First-principles data

r2SCAN run on Ca2GeSi2 (space group C2/m) finished: number of electrons in occupied 4s states per Ge atom = 1.5, germanium 4s band centre (filled states only, Fermi level at zero) = -9.10 eV, number of electrons in occupied 4p states per Ge atom = 3.3, germanium 4p band centre (filled states only, Fermi level at zero) = -3.42 eV, number of electrons in occupied 3p states per Si atom = 3.4, silicon 3p band centre (filled states only, Fermi level at zero) = -2.93 eV
r²SCAN+U+rVV10 run on CrBaTlCl6 (space group P-31c) finished: number of electrons in occupied 6s states per Tl atom = 2.0, barycentre of the filled part of the Tl 6s band referenced to the valence band edge Ev = -3.01 eV, number of electrons in occupied 6p states per Tl atom = 0.7, number of electrons in occupied 5p states per Ba atom = 6.0, barycentre of the filled part of the Ba 5p band referenced to the valence band edge Ev = -11.46 eV, number of electrons in occupied 3d states per Cr atom = 4.4
r²SCAN+U run on CoNiCuO4 (space group C2/m) finished: number of electrons in occupied 3d states per Cu atom = 9.2, copper 3d band centre (filled states only, Fermi level at zero) = -3.62 eV, number of electrons in occupied 3d states per Ni atom = 8.1, nickel 3d band centre (filled states only, Fermi level at zero) = -3.69 eV, number of electrons in occupied 3d states per Co atom = 7.1, cobalt 3d band centre (filled states only, Fermi level at zero) = -2.67 eV
r2SCAN run on MoGaScO6 (space group P42nm) finished: number of electrons in occupied 4d states per Mo atom = 3.3, barycentre of the filled part of the Mo 4d band referenced to the valence band edge Ev = -4.64 eV, number of electrons in occupied 2p states per O atom = 4.9, barycentre of the filled part of the O 2p band referenced to the valence band edge Ev = -2.69 eV
r²SCAN+rVV10 run on SbTe5 (space group P2/m) finished: number of electrons in occupied 5p states per Te atom = 4.1, tellurium 5p band centre (filled states only, Fermi level at zero) = -3.00 eV
r2SCAN run on Zr2Zn16Ga (space group R3m) finished: number of electrons in occupied 4p states per Ga atom = 3.5, gallium 4p band centre (filled states only, Fermi level at zero) = -3.98 eV
r2SCAN run on Ga2InZn (space group P21/m) finished: number of electrons in occupied 4s states per Ga atom = 1.3, gallium 4s band centre (filled states only, Fermi level at zero) = -5.60 eV, number of electrons in occupied 4p states per Ga atom = 2.1, gallium 4p band centre (filled states only, Fermi level at zero) = -3.80 eV
r²SCAN+rVV10 run on Be2(PO4)(OH)·2H2O (space group P21/c) finished: number of electrons in occupied 1s states per H atom = 0.4, barycentre of the filled part of the H 1s band referenced to the valence band edge Ev = -6.38 eV, number of electrons in occupied 3p states per P atom = 1.1, barycentre of the filled part of the P 3p band referenced to the valence band edge Ev = -4.90 eV, number of electrons in occupied 2p states per O atom = 5.0, barycentre of the filled part of the O 2p band referenced to the valence band edge Ev = -2.92 eV
r²SCAN+rVV10 run on CaTlNaBr6 (space group P-31c) finished: number of electrons in occupied 6s states per Tl atom = 1.1, barycentre of the filled part of the Tl 6s band referenced to the valence band edge Ev = -5.47 eV, number of electrons in occupied 6p states per Tl atom = 1.4, number of electrons in occupied 4p states per Br atom = 5.5, barycentre of the filled part of the Br 4p band referenced to the valence band edge Ev = -1.16 eV
r²SCAN+rVV10 run on C16H14N4O (space group P21) finished: number of electrons in occupied 2p states per C atom = 2.8, barycentre of the filled part of the C 2p band referenced to the valence band edge Ev = -4.46 eV, number of electrons in occupied 1s states per H atom = 0.7, barycentre of the filled part of the H 1s band referenced to the valence band edge Ev = -5.95 eV, number of electrons in occupied 2p states per O atom = 4.2, barycentre of the filled part of the O 2p band referenced to the valence band edge Ev = -4.49 eV
r2SCAN run on InNi6Mg5 (space group Cmmm) finished: number of electrons in occupied 3d states per Ni atom = 9.1, nickel 3d band centre (filled states only, Fermi level at zero) = -1.79 eV, number of electrons in occupied 5s states per In atom = 1.4, indium 5s band centre (filled states only, Fermi level at zero) = -6.60 eV, number of electrons in occupied 5p states per In atom = 3.1, indium 5p band centre (filled states only, Fermi level at zero) = -3.50 eV
r2SCAN run on InIr2Mg4Ge (space group P-6m2) finished: number of electrons in occupied 5d states per Ir atom = 8.5, iridium 5d band centre (filled states only, Fermi level at zero) = -2.51 eV, number of electrons in occupied 5s states per In atom = 1.4, indium 5s band centre (filled states only, Fermi level at zero) = -6.18 eV, number of electrons in occupied 5p states per In atom = 2.8, indium 5p band centre (filled states only, Fermi level at zero) = -3.10 eV
r²SCAN+U run on BaTbMn2O6 (space group P21/c) finished: number of electrons in occupied 5p states per Ba atom = 5.9, barium 5p band centre (filled states only, Fermi level at zero) = -11.16 eV, number of electrons in occupied 5d states per Tb atom = 1.1, terbium 5d band centre (filled states only, Fermi level at zero) = -3.82 eV, number of electrons in occupied 3d states per Mn atom = 4.9, manganese 3d band centre (filled states only, Fermi level at zero) = -4.41 eV
r2SCAN run on FeSc2Ge2 (space group Pbam) finished: number of electrons in occupied 3d states per Sc atom = 1.9, scandium 3d band centre (filled states only, Fermi level at zero) = -1.96 eV, number of electrons in occupied 3d states per Fe atom = 6.7, iron 3d band centre (filled states only, Fermi level at zero) = -2.45 eV, number of electrons in occupied 4s states per Ge atom = 1.4, germanium 4s band centre (filled states only, Fermi level at zero) = -9.14 eV
r2SCAN run on Tc2KCs3O8 (space group C2/m) finished: number of electrons in occupied 5p states per Cs atom = 5.9, barycentre of the filled part of the Cs 5p band referenced to the valence band edge Ev = -9.31 eV, number of electrons in occupied 3p states per K atom = 5.9, barycentre of the filled part of the K 3p band referenced to the valence band edge Ev = -14.23 eV, number of electrons in occupied 4d states per Tc atom = 4.5, barycentre of the filled part of the Tc 4d band referenced to the valence band edge Ev = -6.63 eV
r²SCAN+rVV10 run on ZnBa2SbP (space group P21/m) finished: number of electrons in occupied 5p states per Ba atom = 6.0, barycentre of the filled part of the Ba 5p band referenced to the valence band edge Ev = -13.41 eV, number of electrons in occupied 3d states per Zn atom = 10, barycentre of the filled part of the Zn 3d band referenced to the valence band edge Ev = -7.24 eV, number of electrons in occupied 5s states per Sb atom = 1.8, barycentre of the filled part of the Sb 5s band referenced to the valence band edge Ev = -8.79 eV
r2SCAN run on Al2Ga8Zn (space group P4/mmm) finished: number of electrons in occupied 3p states per Al atom = 1.7, aluminum 3p band centre (filled states only, Fermi level at zero) = -5.11 eV
r2SCAN run on GaIn2Mg3 (space group Cmmm) finished: number of electrons in occupied 5s states per In atom = 1.4, indium 5s band centre (filled states only, Fermi level at zero) = -5.47 eV, number of electrons in occupied 5p states per In atom = 2.8, indium 5p band centre (filled states only, Fermi level at zero) = -3.07 eV, number of electrons in occupied 4s states per Ga atom = 1.5, gallium 4s band centre (filled states only, Fermi level at zero) = -5.86 eV
r2SCAN run on V2CsOS2 (space group P4/mmm) finished: number of electrons in occupied 3p states per S atom = 4.9, sulfur 3p band centre (filled states only, Fermi level at zero) = -3.74 eV
r²SCAN+rVV10 run on SnZr4Te5 (space group C2/m) finished: number of electrons in occupied 4d states per Zr atom = 3.0, zirconium 4d band centre (filled states only, Fermi level at zero) = -2.84 eV, number of electrons in occupied 5s states per Sn atom = 1.4, tin 5s band centre (filled states only, Fermi level at zero) = -8.24 eV, number of electrons in occupied 5p states per Sn atom = 3.1, tin 5p band centre (filled states only, Fermi level at zero) = -2.76 eV
r2SCAN run on PdFe2Sc6 (space group Immm) finished: number of electrons in occupied 3d states per Sc atom = 1.9, scandium 3d band centre (filled states only, Fermi level at zero) = -1.38 eV, number of electrons in occupied 3d states per Fe atom = 6.9, iron 3d band centre (filled states only, Fermi level at zero) = -2.20 eV, number of electrons in occupied 4d states per Pd atom = 9.3, palladium 4d band centre (filled states only, Fermi level at zero) = -3.57 eV
r²SCAN+rVV10 run on Pb3Bi2S6 (space group C2/m) finished: number of electrons in occupied 3p states per S atom = 4.7, barycentre of the filled part of the S 3p band referenced to the valence band edge Ev = -2.47 eV
r²SCAN+rVV10 run on K3Tl3HgBr8 (space group R-3m) finished: number of electrons in occupied 3p states per K atom = 6.0, barycentre of the filled part of the K 3p band referenced to the valence band edge Ev = -12.27 eV, number of electrons in occupied 6s states per Tl atom = 2.0, barycentre of the filled part of the Tl 6s band referenced to the valence band edge Ev = -3.32 eV, number of electrons in occupied 6p states per Tl atom = 0.8, number of electrons in occupied 5d states per Hg atom = 10
r²SCAN+rVV10 run on V2CTe2 (space group P-3m1) finished: number of electrons in occupied 5p states per Te atom = 4.2, tellurium 5p band centre (filled states only, Fermi level at zero) = -3.55 eV